Simulation summary

formula, space group, case, method, "electron potential-energy step across the fault, towards the cation face [eV]"
GaAs, "P6_3mc, hexagonal", "four-layer cubic inclusion on (0001), both faces together", PBEsol on r²SCAN geometries, 0.004
BN, "P6_3mc, hexagonal", I1 stacking fault on (0001), HSE06 on r²SCAN geometries, -0.045
InAs, F-43m, "coherent twin boundary on (111), a rotation twin, under 2% tensile biaxial strain in the plane", LDA on r²SCAN geometries, 0.017
ZnTe, "F-43m, cubic", "three-layer (111) twin lamella, both faces together", HSE06 on r²SCAN geometries, -0.013